We ran DFT-r2SCAN on MgTiF6 [#148] and found that its formation energy from the elements is -3.77 eV per atom.
We ran DFT (LDA) on Al3BO6 [#4] and found that its formation energy from the elements is -3.24 eV per atom.